* tailed-C7 adsorbed on Mo(321), tailed-C7: a ring of six bare carbon atoms with a seventh on it: optB88-vdW//rev-vdW-DF2 (remark: the same calculation in rev-vdW-DF2 missed its lab check) ΔE_f [CH4(g)/H2(g) reference] 9.26 eV
* m-phase ZrO2 (P21/c) containing yttrium at 9.38% and vanadium at 9.38% of all cations, 0 GPa, Zr26Y3V3O64 quasirandom supercell, single configuration: r2SCAN+rVV10 (remark: not checked against measurements) shortest pseudocubic lattice parameter 5.133 Å, intermediate edge length of the pseudocubic cell 5.173 Å, longest pseudocubic axis 5.375 Å
* intermetallic MgCu2 in #227: TASK (remark: not checked against measurements) combined area of the spin-up and spin-down Fermi surfaces 38.6 Å⁻², v_F (Fermi-surface average) 10.2 ×10⁵ m/s, DOS at E_F 0.358 states/(eV atom)
* amorphous WO3 with 4.1 OH per nm² (a model of tungsten's native oxide), reaction Ru(tmm)(CO)3 → Ru(tmm)(CO)2* + CO (Ru(tmm)(CO)3 = tricarbonyl(trimethylenemethane)ruthenium) at a full inhibitor layer of butylphosphonic acid (bound by BuPO3H2 + OH* → PC4H10O3* + H2O; 1.4 per nm²), 1.46 nm² cell, gas at 10 Pa: transition-state theory on optB88-vdW//r2SCAN+rVV10 (remark: not checked against measurements; an unconfirmed saddle; one patch of a glass that a learned potential made; with estimated vibrations) log10 of the net turnover frequency in s⁻¹ at 150 °C, neglecting competing reactions -9.6, log10 of the net turnover frequency in s⁻¹ at 250 °C, neglecting competing reactions -7.9, log10 of the net turnover frequency in s⁻¹ at 350 °C, neglecting competing reactions -6.7
* amorphous Si3N4 surface with 4.3 NH2 nm⁻² and 4.3 NH nm⁻², reaction N-H* + BCl3 → N-BCl2* + HCl, supercell area 1.16 nm², p_gas = 10 Pa: transition-state theory on HSE06-D3(BJ)//r2SCAN+rVV10 (remark: r2SCAN+rVV10 missed its lab check on sticking probabilities; its edge-sharing tetrahedra may be unusually reactive; one patch of a glass that a learned potential made; the slab has a lower form) log10 of the reaction probability per impingement at T = 250 °C 0.0
* gas-phase dissociative electron attachment e⁻ + PH2(SMe) → PH(SMe)⁻ + H: r2SCAN-D4//ωB97X-D3(BJ) (remark: not checked against measurements) thermochemical reaction threshold ΔE(0 K) 1.79 eV
* nickel silicide Ni3Si in #221: optB88-vdW//rev-vdW-DF2 harmonic formation enthalpy at 298 K -0.387 eV/atom
* F-adsorbed Ru2Al3(110) surface in the Os2Al3 structure, 1 F atom per cell, 155 Å² surface supercell: r²SCAN (remark: not checked against measurements) fraction of reflected electrons with conserved in-plane wavevector 0.81, fraction of electron reflection that is interband 0.43
* the reaction CCHCH(O)CHCC* → CCHCH(O)CCC* + H* on Ru(10-11): harmonic transition-state theory on RPBE//rev-vdW-DF2 log10 k_f(200 °C) in s⁻¹ -0.7, log10 k_f(300 °C) in s⁻¹ 1.9, log10 k_f(400 °C) in s⁻¹ 3.7, log10 of the backward rate constant in site⁻¹ s⁻¹ at 300 °C and unit coverages 2.6
* amorphous TiO2 with 4.1 OH/nm², reaction aniline → aniline* (which only swaps a proton with the surface), supercell area 1.46 nm², p_gas = 10 Pa: transition-state theory on optB88-vdW//r2SCAN+rVV10 (remark: r2SCAN+rVV10 missed its lab check on sticking probabilities; one patch of a glass that a learned potential made; the saddle may be that of another motion; the step only swaps a proton, and leaves the molecule whole; with estimated vibrations) log10 of the forward rate constant from the adsorbed state (s⁻¹) at 250 °C 1.3
* gaseous CHF2CHF2, name: 1,1,2,2-tetrafluoroethane: B2GP-PLYP-D3(BJ)//ωB97X-D3(BJ) (remark: not checked against measurements; the ion is at best metastable) adiabatic electron affinity (anion is a weakly bound complex of fragments) -0.43 eV, anion vertical detachment energy (anion consists of loosely bound fragments) 4.44 eV
* intermetallic HfAl in #63, atomic site-swapping disorder, long-range order parameter S = 0.00, with 1 fully ordered and 0 fully disordered: PBEsol (remark: the lattice partly rebuilt itself on relaxing; a cell changed shape, which a film might not allow) density 9.11 g/cc, volume change relative to the perfect crystal with the same number of lattice sites (uncertainty at least 0.5 percentage points) 1.4 %
* clean Si-Co-Si trilayer-terminated CoSi2(111), O atom (in C2CoNO3; bonded to C; one of 2 alike) of reacted Co(CO)3(NO) (split into C2CoNO3 (on Co and Si) and CO (on Co)), adsorbed at an areal density of 0.91/nm²: PBEsol ΔSCF on r2SCAN+rVV10 geometries (remark: its lab check passed, but had no case like this; other products may be lower) O 1s core-level binding energy relative to E_F (calibrated against one experimental peak) 532.71 eV
* Te diffusion in bulk fcc Ag: r²SCAN (remark: this method missed its lab check) excess energy of Te on a substitutional site over the most favorable Te configuration there 0.00 eV, ΔE(Te_Ag–V_Ag) vs. the lowest-energy Te configuration there 0.53 eV
* amorphous SiO2 with 4.1 OH per nm², reaction OH* + CF3COOH → O2CCF3* + H2O, 1.45 nm² cell, gas at 10 Pa: transition-state theory on ωB97M-V//r2SCAN+rVV10 (remark: not checked against measurements; one patch of a glass that a learned potential made; the slab has a lower form) Arrhenius activation energy for desorption of the gaseous product at 250 °C 0.49 eV, lg(k_des/s⁻¹) for gaseous product desorption, T = 250 °C 11.0
* the reaction Rh(cod)(Cp)* → Rh(cod)* + (Cp)* on Rh(111) precovered with 3.8 NH per nm², 1.57 nm² cell, cod: 1,5-cyclooctadiene: harmonic transition-state theory on RPBE//rev-vdW-DF2 (remark: only an estimate, as no saddle converged; may be too fast, as any rise to the separated fragments isn't counted; the reactant is unbound in this method, so this means little) log10 k_f(200 °C) in s⁻¹ 1.4, log10 k_f(300 °C) in s⁻¹ 3.3, log10 k_f(400 °C) in s⁻¹ 4.7